tetragonal strontium hafnium titanium oxide Sr₂HfTiO₆ (space group I4/m, #87) by DFT-PBE (remark: doubtful: the cell and its end members may not have kept one structure) -> ΔE_mix vs. I4/mcm SrTiO₃ and I4/mcm SrHfO₃ 8.661 meV per atom